Calculated properties

At the r2SCAN on r2SCAN+rVV10 geometries level, intact adsorbed SiMe3(OEt) on amorphous SiO2 with 4.1 OH groups/nm² (0.69 nm⁻² coverage) (remark: one small patch, and a learned potential made the glass; the surface is metastable, as it has a lower form) shows an E_vac(with adsorbate) − E_vac(without adsorbate) of -0.25 eV.